DFT results

formula, space group, theory, result
tetragonal CuRhTi2, "P4/mmm, tetragonal", DFT (r2SCAN), permittivity at 633 nm (ε1) -2.6; permittivity at 633 nm (ε2) 15
Y3MgPd3, Cmcm, DFT (r2SCAN), interband ε2 (0.5 eV) 87; interband ε2 (0.75 eV) 57; interband ε2 (1 eV) 40; interband ε2 (1.25 eV) 28; interband ε2 (1.5 eV) 20; interband ε2 (2 eV) 12
orthorhombic In2Ag3Mg3, "Pmmn, orthorhombic", DFT (r2SCAN), interband ε2 (0.5 eV) 59; interband ε2 (0.75 eV) 44; interband ε2 (1 eV) 46; interband ε2 (1.25 eV) 44; interband ε2 (1.5 eV) 46; interband ε2 (2 eV) 40
orthorhombic Ir5Sr2Si4, "Fmmm, orthorhombic", DFT (r2SCAN), elastic constant (C44) 72.8 GPa; elastic constant (C55) 104 GPa; elastic constant (C66) 54.3 GPa